Within r²SCAN, an O atom (bonded to 1 Ga and 2 Zn; 3.96 Å from the defect) at an O vacancy holding one H (charge -1; as H on metal; the missing O was bonded to 1 In, 1 Ga and 2 Zn; nearest metals Ga at 2.0 Å, In at 2.1 Å, Zn at 2.3 Å, Zn at 2.4 Å and In at 3.6 Å) in a-InGaZnO4 (remark: such values missed their lab check; a learned potential made the glass; it may ionize in a larger cell; metals trap two of the electrons, and in HSE06 such forms are almost never as stable as charge +1) is found to have a ¹⁷O NMR quadrupolar coupling parameter C_Q of 5.45 MHz and an electric-field-gradient (EFG) asymmetry η of 0.85.